Simulation summary

Cu2In2Sb (space group C2/m), (100) surface, 12.9 Å film
functional: DFT-LDA
density of states within about 0.2 eV of the Fermi energy: 0.453 states/eV per atom

TaScN₂ (space group P6₃/mmc), (11-20)-oriented surface, 7.6 Å film
functional: DFT (PBEsol)
density of states within about 0.2 eV of the Fermi energy: 0.382 states/eV per atom